Simulation summary

Q: What does PBEsol give for the tin indium tantalum oxide Sn2InTaO6 (P4/mmm, #123) (remark: doubtful: it includes the strain energy of another functional's geometry)?
A: The formation energy per atom is -1.81 eV/atom.

Q: What does PBE give for PtPdGeSi (Pm)?
A: The DOS near EF (about ±0.2 eV) is 0.304 states/eV per atom.

Task: estimate the PBE result for NaMoO2 (R-3m) (-1.2% biaxial strain in the (0001) plane).
Answer: DOS near EF (about ±0.2 eV) 0.262 states/eV per atom, Fermi velocity averaged over the Fermi surface 6.241 10⁵ m/s, energy relative to the unstrained structure 3.546 meV/atom and average in-plane normal stress (+ tensile, − compressive) -4.670 GPa

Task: estimate the PBEsol result for OsSbS (P21/c, #14) (uniaxial strain ∥ [100]: +1.5%).
Answer: d_max from Os to its first coordination shell 2.812 angstrom and mean transverse normal strain -0.335 %